Task: estimate the PBE+U result for CrInSr2O5 (Ima2).
Answer: ΔHf -2.60 eV per atom

Q: What does revPBE give for TiNiO3 (R3c) (remark: doubtful: it includes the strain energy of another functional's geometry)?
A: The ΔHf is -2.12 eV per atom.
Experimentally, TiNiO3 (R-3) has a formation enthalpy of -1202.4 kJ/mol (298 K).

Q: What does DFT-PBE give for Ag3In3N2Bi2 (P4mm)?
A: The ΔHf is 0.39 eV per atom.

Task: estimate the SevenNet-0 (machine-learned potential) result for MgAl3 (Cmmm).
Answer: ΔHf 0.01 eV per atom

Q: What does MACE-MPA-0 (machine-learned potential) give for Ir4SiGe3 (I4mm)?
A: The ΔHf is -0.19 eV per atom.

Task: estimate the DFT-PBEsol result for AuNaTe (P63/mmc).
Answer: ΔHf -0.46 eV per atom

Task: estimate the optB88-vdW result for spinel CdAl2S4 (Fd-3m).
Answer: ΔHf -1.22 eV per atom

Task: estimate the DFT-r2SCAN result for Cr3MoSi4 (R3).
Answer: ΔHf -0.13 eV per atom